Task: estimate the HSE06 result for Hf$_{4}$ZrN$_{4}$ (I4/m, #87).
Answer: electronic DOS in a window of about ±0.2 eV centered on the Fermi energy 0.320 states/eV per atom

Q: What does LDA give for Ni$_{2}$Se$_{3}$ (R-3m, #166)?
A: The electronic DOS in a window of about ±0.2 eV centered on the Fermi energy is 0.627 states/eV per atom.

Task: estimate the PBEsol+SOC result for WAg (Pm-3m, #221) (under an applied pressure of 12 GPa).
Answer: electronic DOS in a window of about ±0.2 eV centered on the Fermi energy 1.156 states/eV per atom and average v$_{F}$ 3.666 10⁵ m/s

Q: What does mBEEF give for RhAl$_{2}$Cu$_{2}$ (P4/m, #83) (ε$_{biax}$ = -1% in the (001) plane) (remark: doubtful: it relaxed to a cell whose proportions differ from the given one's by over 8%)?
A: The electronic DOS in a window of about ±0.2 eV centered on the Fermi energy is 0.337 states/eV per atom, the energy relative to the unstrained structure is 4.661 meV per atom and the mean in-plane stress (negative in compression) is -1.751 GPa.

Task: estimate the optB88-vdW result for Ca$_{2}$CuGa$_{3}$Al$_{4}$ (P-4m2, #115).
Answer: electronic DOS in a window of about ±0.2 eV centered on the Fermi energy 0.229 states/eV per atom

Task: estimate the AM05 result for FePt3Ni2 (Cmmm).
Answer: electronic DOS in a window of about ±0.2 eV centered on the Fermi energy 0.979 states/eV per atom, spin polarization around the Fermi energy -47.42 % and highest spin magnetic moment among all atomic sites 3.088 Bohr magnetons

Q: What does r2SCAN give for ZnBi$_{2}$O$_{6}$ (C2/m, #12)?
A: The electronic DOS in a window of about ±0.2 eV centered on the Fermi energy is 0.105 states/eV per atom.

Task: estimate the r2SCAN+rVV10 result for strontium iron molybdate (Fm-3m, #225).
Answer: electronic DOS in a window of about ±0.2 eV centered on the Fermi energy 0.163 states/eV per atom, spin polarization around the Fermi energy -100 % and highest spin magnetic moment among all atomic sites 3.911 Bohr magnetons

Q: What does HISS+SOC give for AuAl (P2$_{1}$3, #198)?
A: The electronic DOS in a window of about ±0.2 eV centered on the Fermi energy is 0.155 states/eV per atom.

Q: What does HSEsol give for HfNbGaC (P-6m2) (on the lattice of TiNbGaC)?
A: The electronic DOS in a window of about ±0.2 eV centered on the Fermi energy is 0.190 states/eV per atom.

Task: estimate the HLE17 result for Y$_{2}$Ag$_{4}$In$_{3}$ (P-3m1, #164).
Answer: electronic DOS in a window of about ±0.2 eV centered on the Fermi energy 0.346 states/eV per atom

Task: estimate the r2SCAN result for LaCuPb (P6$_{3}$mc, #186) (ε$_{biax}$ = +0.75% in the (10-10) plane).
Answer: electronic DOS in a window of about ±0.2 eV centered on the Fermi energy 0.204 states/eV per atom, energy relative to the unstrained structure 0.971 meV per atom and mean in-plane stress (negative in compression) 0.799 GPa

Task: estimate the SCAN+rVV10 result for NpAl$_{3}$ (Pm-3m, #221) (+3% [110] uniaxial strain) (remark: not the ground state).
Answer: electronic DOS in a window of about ±0.2 eV centered on the Fermi energy 2.126 states/eV per atom, average v$_{F}$ 1.225 10⁵ m/s, spin polarization around the Fermi energy 77.64 %, highest spin magnetic moment among all atomic sites 3.831 Bohr magnetons, energy relative to the unstrained structure 8.140 meV per atom and uniaxial normal stress (compression negative) 4.472 GPa
Measurements on unstrained NpAl3 (AuCu3 type, Pm-3m) find an ordered moment of 1.2 μB (for Np, neutron diffraction or Mössbauer).

Task: estimate the r2SCAN result for hexagonal Ce$_{2}$O$_{3}$ (remark: doubtful: the cells may be in different spin or electronic states, so their differences needn't come from the stated change).
Answer: electronic DOS in a window of about ±0.2 eV centered on the Fermi energy 1.445 states/eV per atom

Task: estimate the optB88-vdW result for Ni2CuIn2 (P-3m1) (+1.5% biaxial strain in the (0001) plane).
Answer: electronic DOS in a window of about ±0.2 eV centered on the Fermi energy 0.565 states/eV per atom

Task: estimate the TPSS result for La$_{2}$AlSi (Amm2, #38).
Answer: electronic DOS in a window of about ±0.2 eV centered on the Fermi energy 0.778 states/eV per atom